Computed values

r2SCAN+rVV10//rev-vdW-DF2 gives MoOBr(ads) on Mo(111) (remark: the same calculation in rev-vdW-DF2 missed its lab check on binding energies) an adsorption Gibbs free energy ΔG<sub>ads</sub>(T, p) at T = 200 °C and p = 10 Pa, harmonic approximation of -5.60 eV, an adsorption Gibbs free energy ΔG<sub>ads</sub>(T, p) at T = 300 °C and p = 10 Pa, harmonic approximation of -5.31 eV and an adsorption Gibbs free energy ΔG<sub>ads</sub>(T, p) at T = 400 °C and p = 10 Pa, harmonic approximation of -5.01 eV.

DFT-LDA predicts that a perovskite (SrTiO<sub>3</sub>)_8 cell with 1 H inserted interstitially and Sc occupying 1 of the Ti positions (most favorable arrangement found, cell and ions relaxed, space group P1, pseudo-cubic axes with a ≤ b ≤ c, monodomain fixed-strain response at 0 K) (remark: the same calculation in r2SCAN+rVV10 missed its lab check; the cell is polar, so this may be a frozen ferroelectric's response; omits the quantum motion that keeps real SrTiO3 non-polar) has an average total (electronic + ionic) dielectric constant of 148, a zero-frequency relative permittivity along a of 106, an ε<sub>b</sub>(0) of 228 and a c-axis static κ of 109.

HSE06-D3(BJ)//r2SCAN+rVV10 predicts that the reaction O-H* + Hf(NMe2)4 → O-Hf(NMe2)3* + HNMe2 (Hf(NMe2)4 = tetrakis(dimethylamido)hafnium) at a full inhibitor layer of trichloro(propyl)silane (bound by Si(nPr)Cl3 + H* → SiC3H7Cl2* + HCl; 2.5 per nm²), less one molecule per cell, on amorphous HfO<sub>2</sub> surface bearing 6.7 OH groups per nm² (1.19 nm² of surface per supercell) (remark: not checked against measurements; a surface atom is drawn up, over an unknown barrier; from a constrained structure, not a true saddle; one patch of a glass that a learned potential made; the top may be a constrained point on the way into the layer) has a transition-state energy relative to the separated reactants of 0.13 eV, a transition-state energy relative to the adsorbed state of 1.27 eV and a change in transition-state energy due to the inhibitor (inhibited − uninhibited, most favorable site on each) of 2.19 eV.

HSE predicts that the Sb<sub>Ga</sub> defect in wurtzite gallium(III) nitride (M<sub>tot</sub> = 1 μ_B at q = +1, M<sub>tot</sub> = 0 μ_B at q = 0) (remark: one vibration describes it poorly; such values missed their lab check) has a Huang–Rhys factor in charge state +1, starting from the geometry of charge state 0 of 39, an accepting-mode phonon energy ħΩ for charge state +1, along the +1/0 configuration coordinate of 33 meV, a Huang–Rhys factor in charge state 0, starting from the geometry of charge state +1 of 19, an accepting-mode phonon energy ħΩ for charge state 0, along the +1/0 configuration coordinate of 31 meV and a photoluminescence linewidth at 0 K for recombination of a valence-band hole with the defect in charge state 0 of 0.47 eV.

PBEsol on rescaled r2SCAN geometries gives B trapped at a vacancy of Si in WSi2 in I4/mmm (B next to 5 Si and 5 W) (remark: not checked against measurements) an interstitial B–vacancy binding energy without zero-point correction (positive = attractive) of 3.45 eV and an E<sub>b</sub>(B–vacancy) for interstitial B (positive = bound, incl. r²SCAN ZPE) of 3.51 eV.

r2SCAN+rVV10 predicts that the reaction [C2H3O2]* + Hf(NMe2)4 → NMe2* + [C2H3O2]Hf(NMe2)3 (Hf(NMe2)4 = tetrakis(dimethylamido)hafnium) at a full inhibitor layer of acetic acid (bound by AcOH + NH2* → C2H3O2* + NH3; 4.3 per nm²), less one molecule per cell, on amorphous Si<sub>3</sub>N<sub>4</sub>, surface groups: 4.3 NH<sub>2</sub>/nm² + 4.3 NH/nm² (1.16 nm² of surface per supercell) (remark: not checked against measurements; its edge-sharing tetrahedra may be unusually reactive; one patch of a glass that a learned potential made; the separated products may be too high; the slab has a lower form) has a reaction energy to the fully separated products, referenced to the separated reactants of -0.94 eV.

r²SCAN gives cerium-doped tetragonal HfO<sub>2</sub> (space group P42/nmc) with clustered, neighbouring dopants occupying 12.5% of the cation sites (relaxed lattice, Hf<sub>28</sub>Ce<sub>4</sub>O<sub>64</sub> simulation cell) (remark: the same calculation in r2SCAN+rVV10 missed its lab check; the tetragonal cell is distorted, and is tetragonal only on average) an energy difference from the polar Pca2_1 phase, E − E(Pca2_1) of 47.0 meV per formula unit.

detailed balance with unit sticking on optB88-vdW//rev-vdW-DF2 gives N<sub>2</sub>(ads) on Cu(111) (remark: the same calculation in rev-vdW-DF2 missed its lab check on binding energies) a desorption rate constant at 200 °C, log10(k/s⁻¹) of 12.2, a desorption rate constant at 300 °C, log10(k/s⁻¹) of 12.2 and a desorption rate constant at 400 °C, log10(k/s⁻¹) of 12.2.

PBE0-D3(BJ)//ωB97X-D3(BJ) predicts that dissociative electron capture by GaF(NH<sub>2</sub>) in the gas phase giving GaF + NH<sub>2</sub>⁻ (remark: not checked against measurements) has a 0 K thermochemical threshold energy of 0.68 eV.

ωB97X-D3(BJ) gives the transition state of the gas-phase oxidative addition IrCp + H2 → IrH2Cp (triplet pathway) an absolute value of the imaginary frequency of 74 1/cm, a Σq_Hirshfeld (atoms of reactant 1) of 0.02 e and a net spin population on the first reactant fragment of 1.96.

r2SCAN+rVV10 predicts that a rutile-type SnO<sub>2</sub>(110) slab with 1.6 HCl per nm² adsorbed on its originally bare surface (periodic surface cell, 1.29 nm² in area) (remark: from a provisional projection; sensitive to the slab's thickness) has a mean ICOHP of the intact O–Sn back bonds before modification, for surface O bonded to 1 H of the added atoms of -6.07 eV and a mean ICOHP of the intact O–Sn back bonds after modification, for surface O bonded to 1 added H of -4.16 eV.

HSE06 ΔSCF on r2SCAN+rVV10 geometries gives a C atom (in C8H12HfNO2; bonded to H and 2 O) of the adsorbed product of the step O-Hf(C5H5)(NMe2)2* + HCOOH → O-Hf(C5H5)(NMe2)(O2CH)* + HNMe2 (earlier: HfCp(NMe2)3 binds at O-H and loses NMe2 as HNMe2) on α-cristobalite SiO<sub>2</sub>(101) with 4.9 Q³ silanols/nm² (adsorbed at an areal density of 0.61/nm²) (remark: not checked against measurements; the product may have lower forms; less sure, as electrons probably drifted into a level that the hole pulls down) a ΔE<sub>b</sub>(C 1s) relative to the C site with bonds to H and 2 O in an isolated HCOOH molecule of -1.21 eV.

optB88-vdW//rev-vdW-DF2 gives the H-transfer step from adsorbed CH<sub>3</sub> to the Rh(211) surface, CH<sub>3</sub>* → CH<sub>2</sub>* + H* (remark: not checked against measurements) a reaction energy relative to isolated adsorbed species, without coadsorbate interactions of -0.07 eV.

r²SCAN gives a Zn atom (neighbours O at 1.97, 2.01 and 2.02 Å; H at 1.62 Å; nearest metal Zn at 2.82 Å; 1.62 Å from the defect) at an O vacancy holding two H (charge 0; as two H on metals; the missing O was bonded to 1 In and 3 Zn; nearest metals Zn at 1.9 Å, Zn at 2.1 Å, Zn at 2.3 Å, In at 2.6 Å and Zn at 3.1 Å) in amorphous In-Ga-Zn oxide (In:Ga:Zn = 1:1:4) (remark: not checked against measurements; a learned potential made the glass; with the core hole its sign may differ) an initial-state contribution to the Zn 1s binding energy shift from the average over Zn atoms in the defect-free film of 0.67 eV and an initial-state chemical shift of the Zn 1s XPS binding energy from the same atom's defect-free value of 0.59 eV.

r2SCAN + Landauer transport predicts that the symmetric tilt grain boundary in hcp Hf with tilt axis [1-210] and grain boundary plane (10-14) (remark: this method missed its lab check) has an AR of 2.64 fΩ m², a mean reflection coefficient for electrons of 60.1 % and a Landauer conductance per unit cross-sectional area of 0.2281 ×10¹⁵ S/m².

PBEsol on HSE06 geometries predicts that a vacancy of O in HfSiO4 in I41/amd (charge +1, spin 1/2, about Cs symmetry, nucleus: O with 1 Si at 1.63 Å and 2 Hf at 2.14 to 2.22 Å, 3.47 Å from the atom with the most spin, mean of 2 alike) (remark: this charge is never the stable one) has an isotropic part of the ¹⁷O hyperfine tensor of -5.21 MHz, a ¹⁷O anisotropic hfi parameter (A∥ − a)/2 of -2.60 MHz, an electric quadrupole interaction constant eQV_zz/h of O-17 of -2.25 MHz and an integrated spin magnetization in the atom's Voronoi volume of 0.028 electrons.

r2SCAN on r2SCAN+rVV10 geometries gives a free-standing (-111) slab of monoclinic (P21/c) HfO<sub>2</sub> with 6 cation layers (clean surfaces, 2 Sm substituting for Hf and 1 O vacancy per 44 Å² cell, dopants in the central layers) (remark: not checked against measurements) a solution energy (taking up bixbyite Sm2O3 and giving off monoclinic HfO2) of 0.918 eV per Sm and an abs. change in face-to-face E<sub>vac</sub> offset (doped vs. undoped) of 0.64 eV.

ωB97X-D3(BJ) gives gaseous Ru(O2CH)2 (name: bis(formato)ruthenium) a net atomic charge of ruthenium in the Hirshfeld scheme of 0.58 e, a Hirshfeld charge on each formato ligand of -0.29 e, an unpaired spin population on ruthenium from Hirshfeld analysis of 1.89 and a Hirshfeld spin population on each formato ligand of 0.06.

r2SCAN+rVV10 on r2SCAN geometries predicts that Y_i in amorphous Si<sub>4</sub>O<sub>5</sub>N<sub>2</sub> (q = +3, E<sub>F</sub> = E<sub>g</sub>/2 above the VBM, average of the lowest-energy sites of all cells) (remark: not checked against measurements; a learned potential made the glass) has a dissolution energy relative to bulk Y of 0.54 eV and a solution energy relative to a free Y atom of -3.79 eV.

transition-state theory on rev-vdW-DF2//r2SCAN+rVV10 (no better than guessing on published processes) gives the initial uptake of tetrakis(dimethylamido)hafnium after the inhibitor aniline (100 Pa; a layer with a one-molecule gap in each cell wherever it stays) on bare W(110) compared with AlN(0001) terminated on its top Al atoms by NH<sub>2</sub> (three sites in four) and NH<sub>3</sub> (one site in four) (precursor partial pressure 10 Pa) (remark: this method missed its lab check on sticking probabilities; first steps on ideal surfaces, not a film's selectivity; this approach missed its lab check on selectivity; uptake on W(110) may be too high) a log10 of the ratio of the uptake rate on W(110) to that on AlN at 150 °C of 11.4, a log10 of the ratio of the uptake rate on W(110) to that on AlN at 250 °C of 10.8 and a log10 of the ratio of the uptake rate on W(110) to that on AlN at 350 °C of 10.4.

r²SCAN predicts that an O atom (bonded to 3 In and 1 Ga; 3.58 Å from the defect) at interstitial H (charge -1; as H on metal; nearest metals Ga at 1.7 Å, In at 2.0 Å, Ga at 2.7 Å, In at 3.3 Å and In at 3.3 Å) in amorphous In-Ga oxide (In:Ga = 1:1) (remark: not checked against measurements; a learned potential made the glass; usually not the lowest form at this charge; without the cell's charged background, about 0.2 eV higher per unit of positive charge; with the core hole its sign may differ) has an initial-state contribution to the O 1s binding energy shift from the average over O atoms in the defect-free film of -0.08 eV and an initial-state chemical shift of the O 1s XPS binding energy from the same atom's defect-free value of -0.06 eV.

r2SCAN+rVV10//rev-vdW-DF2 gives the reaction Ru(C2H5)Cp(CO)2* + O* → Ru(cyclo[CCHCHCHCH])(C2H5)(CO)2* + OH* on Ru(10-15) (remark: this method puts whole depositions too far uphill) a reaction energy relative to isolated adsorbed species, without coadsorbate interactions of -1.35 eV.

PBEsol on rescaled r2SCAN geometries gives a free-standing (111) slab, 0.78 nm thick, of ruthenium aluminide in Pm-3m (9 atomic layers, symmetric Al termination) a Fermi-level DOS per atom of 0.542 states/(eV atom).

LAK on r2SCAN geometries gives an O atom (neighbours Zn at 1.97 Å (which has 4 O), In at 2.18 Å (6 O), In at 2.21 Å (5 O), In at 2.27 Å (4 O); 2.56 Å from the defect) at an O vacancy holding one H (charge 0; as H on metal; the missing O was bonded to 2 In and 1 Ga; nearest metals In at 2.0 Å, Zn at 2.2 Å, Zn at 2.6 Å, Zn at 2.7 Å and Ga at 2.9 Å) in amorphous InGaZnO<sub>4</sub> cooled from the melt at 270 K/ps (remark: not checked against measurements; a learned potential made the glass; it may ionize in a larger cell) a ¹⁷O isotropic hyperfine coupling constant of -142 MHz, a ¹⁷O hyperfine coupling A<sub>xx</sub> (smallest-magnitude principal value) of -128 MHz, a principal ¹⁷O HFCC (middle in magnitude) of -129 MHz and a ¹⁷O hyperfine coupling A<sub>zz</sub> (largest-magnitude principal value) of -169 MHz.

rev-vdW-DF2 gives the step in which adsorbed AlH<sub>2</sub> and adsorbed CuCl react to give adsorbed AlH<sub>2</sub>Cl and adsorbed Cu on Al-terminated θ-CuAl<sub>2</sub>(001) (remark: this method missed its lab check; the saddle is only one stage's, and another may be higher; a lower minimum lies just before the saddle; DFT didn't follow the whole path) an E<sub>act</sub> vs. separately adsorbed reactants of 0.33 eV.

ωB97M-V//ωB97X-D3(BJ) gives the gas-phase dissociative ionization e⁻ + nHexNH2 → CH3CH2CH2CH2CH2CH2NH⁺ (rearranged) + H + 2 e⁻ (parent molecule: hexylamine) a 0 K thermochemical threshold energy of 9.28 eV.

ωB97M-V//ωB97X-D3(BJ) gives the gas-phase ligand exchange Ru(acac)2(CO)2 + Si2H6 → RuH(acac)(CO)2 + CH3C(O)CHC(CH3)OSiH2SiH3 (acac: acetylacetonate) a ratio of the Eckart tunneling-corrected to the uncorrected rate constant for the highest TS at 100 °C of 1, a ratio of the Eckart tunneling-corrected to the uncorrected rate constant for the highest TS at 200 °C of 1, a ratio of the Eckart tunneling-corrected to the uncorrected rate constant for the highest TS at 300 °C of 1 and a ratio of the Eckart tunneling-corrected to the uncorrected rate constant for the highest TS at 400 °C of 1.

transition-state theory on optB88-vdW//r2SCAN+rVV10 gives the reaction [C4H9S]* + ZrCl4 → Cl* + [C4H9S]ZrCl3 at a full inhibitor layer of butanethiol (bound by BuSH → C4H9S* + ½ H2; 5.6 per nm²) on clean TiN(100) (A = 1.78 nm², P = 10 Pa) (remark: not checked against measurements; from a constrained structure, not a true saddle; the reference layer relaxed to a lower form; the top may be a constrained point on the way into the layer; with estimated vibrations) an Arrhenius E<sub>a</sub> of the reaction from the adsorbed state at 250 °C of 2.86 eV, a log10 of the rate constant from the adsorbed state in s⁻¹ at 250 °C of -15.4 and a log10 of the reaction probability at 250 °C of -28.5.

RPBE//rev-vdW-DF2 predicts that the decomposition step of surface-bound cyclic C(CH<sub>2</sub>CH<sub>3</sub>)CH<sub>2</sub>CH<sub>2</sub>CH<sub>2</sub>CH to cyclic C(CH<sub>2</sub>CH<sub>3</sub>)CH<sub>2</sub>CH<sub>2</sub>CHCH plus adsorbed H on Al/Co-terminated CoAl(110) (remark: not checked against measurements) has a reaction energy relative to isolated adsorbed species, without coadsorbate interactions of -0.26 eV.

PBEsol on r2SCAN+rVV10 geometries predicts that an MFM capacitor at V = 0 (film: Pca21 Hf<sub>0.5</sub>Zr<sub>0.5</sub>O<sub>2</sub> (001), both electrodes: W (110)) (abrupt-interface single-domain slab with 8 cation planes, ordered cation arrangement, film lattice imposed in plane on bcc W, zero of polarization at cubic fluorite, 1/2 H inserted at the top interface per topmost cation, P toward the top electrode) (remark: not checked against measurements) has an E<sub>⊥</sub> in the film (normal to the film plane, negative if opposing P) of 0.8 MV/cm.

r2SCAN+rVV10 gives a freestanding ZrO<sub>2</sub> membrane with (001) faces and 6 cation layers, derived from the polar oIII polymorph (Pca2_1) (polar axis c, with 2 × (OH⁻ added on the positive face and H⁺ added on the negative face) per 27 Å² cell, faces named by its polarization as cut) (remark: not checked against measurements; the film left that phase as it relaxed, and what it became depends on the search; sensitive to the arrangement of H; the k-mesh can miss a band edge) an ionisation potential at the positive polar surface of 7.16 eV, an IE of the P⁻ face of 7.16 eV, an EA (positive polar face) of 2.90 eV, an electron affinity (negative polarization face) of 2.90 eV and a calculated E<sub>g</sub> (counting any surface states) of 4.3 eV.

a collision-limit estimate on PBE0-D3(BJ) gives the gas-phase reaction InCp → In + Cp (remark: not checked against measurements; spin-orbit coupling is treated only roughly) an upper bound on log10(k∞/s⁻¹) at 200 °C of -16.2, an upper bound on log10(k∞/s⁻¹) at 300 °C of -10.4 and an upper bound on log10(k∞/s⁻¹) at 400 °C of -6.3.